DFT results

Formula & Symmetry & Theory & Result \\
\hline
(130)-oriented LaN6Ti4 surface & #63 & DFT-r2SCAN & work function 2.6 eV \\
Ag5Al2Mg & #71 & DFT-r2SCAN & magnetic moment 0.0 μB/atom \\